Formula  System  Functional  Remark  Result
O on C's site near the interface of SiO2 on the polar faces of 4H-SiC  0.1 Å into the amorphous SiO2 from interface 2, the C face, (000-1), of 4H-SiC against SiO2, at a site bonded to 4 Si  HSE  one site in one model; this method missed its lab check  vertical (+2 → +1) level relative to the valence band maximum of 4H-SiC 2.25 eV; energy gained by relaxing the defect in charge state +1 from the geometry of charge state +2 0.54 eV; vertical (+1 → +2) level relative to the valence band maximum of 4H-SiC 1.00 eV; energy gained by relaxing the defect in charge state +2 from the geometry of charge state +1 0.71 eV; mass-weighted atomic displacement on charge capture or emission, ΔQ (+2/+1) 2.1 amu^½ Å
m-zirconia  La incorporated on the Zr sublattice adjacent to Nb incorporated on the Zr sublattice, charge +1, spin 1/2, about C1 symmetry, nucleus: Zr with 7 O at 2.03 to 2.26 Å, 2.26 Å from the atom with the most spin  r2SCAN on HSE06 geometries  a lower, rearranged state exists; the isotropic part is numerically unsure by about 3 MHz; the isotropic part lacks core polarization; in a test radical the isotropic part was over 25% off the all-electron value  isotropic component of the ⁹¹Zr hyperfine tensor 4.58 MHz